Simulation summary

Crystal; System; Method; Remark; Cl 2p3/2 binding energy minus that of Cl bonded to B in gaseous BCl3 [eV]; Initial-state contribution to the Cl 2p3/2 core-level shift relative to Cl bonded to B in gas-phase BCl3 [eV]; Final-state contribution to the Cl 2p3/2 core-level shift relative to Cl bonded to B in gas-phase BCl3 [eV]
fluorinated monoclinic HfO2(001) surface with 7.6 bridging F atoms per nm²; Cl atom (bonded to B, and to Hf of the surface) of intact adsorbed BCl3, at a coverage of 0.95/nm²; r2SCAN ΔSCF on r2SCAN+rVV10 geometries; "not checked against measurements; one of several forms of this termination; the surface is metastable, as it has a lower form; partly dissociated, with a bond stretched by over 18%"; -2.48; -0.77; -1.71